{"formula": "cubic Cd₃ZnO₄", "sg": "P4̄3m", "case": "-0.5% biaxial strain in the (110) plane", "xc": "MACE-MPA-0+D3(BJ) (machine-learned potential)", "remark": "without LO-TO splitting", "highest phonon wavenumber at q = 0 (without LO–TO splitting) [cm-1]": 493}
{"formula": "trigonal SrHgAsH", "sg": "P3m1", "xc": "LDA", "enthalpy of formation [eV atom⁻¹]": -0.62}
{"formula": "orthorhombic V₅Pd", "sg": "Cmmm", "xc": "SevenNet-l3i5 (machine-learned potential)", "shear modulus (VRH average) [GPa]": 39.21, "VRH-averaged elastic modulus E [GPa]": 109.5, "Poisson's ratio (Voigt–Reuss–Hill average)": 0.396, "polycrystalline longitudinal elastic wave velocity v_l [km s⁻¹]": 5.596, "aggregate shear-wave velocity V_S [km s⁻¹]": 2.326, "Debye characteristic temperature from elastic data [K]": 326.7}
{"formula": "tetragonal MgCd₂HgSe₄", "sg": "I4̄2m", "xc": "r2SCAN", "enthalpy of formation [eV atom⁻¹]": -0.81}
{"formula": "cubic aluminum orthovanadate", "sg": "F4̄3m", "xc": "CHGNet 0.3.0 (machine-learned potential)", "minimum optical phonon frequency ω_min at the Γ point (imaginary modes negative) [cm-1]": -98.46}
{"formula": "rhombohedral Al₄BP₅", "sg": "R3m", "xc": "r2SCAN", "enthalpy of formation [eV atom⁻¹]": -0.52}
{"formula": "Pt3Sn4", "sg": "C2/m", "xc": "MACE-MPA-0 (machine-learned potential)", "volume [A^3/atom]": 21.4}
{"formula": "tetragonal SrMgPd₂Ga", "sg": "I4̄m2", "xc": "PET-OMAD-S (machine-learned potential)", "B_0 [GPa]": 72}